DFT results

PBEsol run on MgCd2Hg2Se5 [R3m] finished: formation energy = -0.55 eV per atom
TM run on Zr4CoPd [P4/mmm] (remark: doubtful: it includes the strain energy of another functional's geometry) finished: formation energy = -0.32 eV per atom
r2SCAN run on Lu2BiSbO6 [R3] finished: formation energy = -2.55 eV per atom
vdW-DF3-opt2 run on HfCu₃S₄ [I4̄2m] finished: formation energy = -0.73 eV per atom
r2SCAN run on Ta₄RhAu₃ [I4/mmm] finished: formation energy = -0.16 eV per atom
PET-OMat-S (machine-learned potential) run on Pd₃Sn₂S₂ [R3̄m] finished: formation energy = -0.45 eV per atom
HSE06 run on CsVBr6 [C2/m] finished: formation energy = -1.07 eV per atom
optB88-vdW run on Mg₄InGaSb₂N₈ [Pm] (remark: doubtful: it includes the strain energy of another functional's geometry) finished: formation energy = -0.51 eV per atom
HSE06 run on WPt₂SSe₅ [P3m1] (remark: doubtful: it includes the strain energy of another functional's geometry) finished: formation energy = -0.36 eV per atom
SCAN run on LaTaAs [P4/nmm] finished: formation energy = -0.80 eV per atom
SevenNet-l3i5 (machine-learned potential) run on KAgAlF₆ [C2] (remark: doubtful) finished: formation energy = -2.66 eV per atom
HSE06 run on In2BP3 [Imm2] finished: formation energy = -0.14 eV per atom